Computed values

r2SCAN+rVV10 predicts that Cs3TbTm2Te6 in C2/m, No. 12 has a mean atomic volume of 38.2 Å3/atom.

r2SCAN+rVV10 predicts that Tl3CeSb2Te6 in C2/m has a Sb 5s orbital occupancy per atom of 1.9, a VBM-referenced center of mass of the occupied Sb 5s partial DOS of -8.93 eV, a Sb 5p orbital occupancy per atom of 2.6, a Te 5s orbital occupancy per atom of 1.8, a VBM-referenced center of mass of the occupied Te 5s partial DOS of -11.01 eV and a Te 5p orbital occupancy per atom of 4.4.

r2SCAN shifted to the HSE06 gap predicts that Ba2CrUS6 in C2/m, No. 12 has a static index of refraction (electronic only) of 2.77, an ion-clamped dielectric constant of 7.67, a refractive index at 589 nm of 3.47, a double refraction at long wavelengths of 0.029, a birefringence at a wavelength of 589 nm of 0.105 and a photon energy hν at the 1 per micron onset of direct absorption of 2.05 eV.

DFT (r2SCAN) predicts that MgCu5Al2 in I41/amd, No. 141 has a ħω_p of 7.51 eV, a √⟨v_F²⟩ of 10.8 ×10⁵ m/s, a ρ0 × λ of 9.63 ×10⁻¹⁶ Ω m², a lowest free-carrier plasma energy of 7.42 eV, a largest principal value of ωp of 7.55 eV and a ρλ product along the best axis of 9.48 ×10⁻¹⁶ Ω m².

r2SCAN+rVV10 gives CuAu-ordered GaSb0.5As0.5 in P-4m2, No. 115 a Ga 4s orbital occupancy per atom of 1.1, a VBM-referenced center of mass of the occupied Ga 4s partial DOS of -7.10 eV, a Ga 4p orbital occupancy per atom of 1.9, a Sb 5s orbital occupancy per atom of 1.4, a VBM-referenced center of mass of the occupied Sb 5s partial DOS of -9.61 eV and a Sb 5p orbital occupancy per atom of 3.4.

DFT (r2SCAN) predicts that TaCoGa2 in P4/mmm has a ρλ along the worst axis of 46.5 ×10⁻¹⁶ Ω m².

DFT (r2SCAN) gives Cu3Te2 in P4mm a ħω_p of 3.76 eV, a √⟨v_F²⟩ of 5.43 ×10⁵ m/s, a ρ0 × λ of 20.3 ×10⁻¹⁶ Ω m², a lowest free-carrier plasma energy of 2.86 eV, a largest principal value of ωp of 4.14 eV and a ρλ product along the best axis of 17.5 ×10⁻¹⁶ Ω m².

DFT (r2SCAN) predicts that La2Pt4Ge3Bi in P-4m2 has a Bader partial charge averaged over La sites of 1.67 e, a Bader partial charge averaged over Pt sites of -1.09 e, a Bader partial charge averaged over Ge sites of 0.22 e and a Bader partial charge averaged over Bi sites of 0.35 e.